{"formula": "NbP2 (niobium phosphide)", "sg": "C2/m", "xc": "optB88-vdW", "volume per atom [A^3/atom]": 16.4}
{"formula": "Hg4STe3", "sg": "P3m1", "xc": "Stillinger-Weber (force field)", "GH [GPa]": 15.89, "Young's modulus (Voigt–Reuss–Hill average) [GPa]": 42.88, "elastic stiffness coefficient c11 [GPa]": 70.20, "elastic stiffness coefficient c12 [GPa]": 38.48, "elastic stiffness coefficient c13 [GPa]": 34.12, "elastic stiffness coefficient c33 [GPa]": 73.29}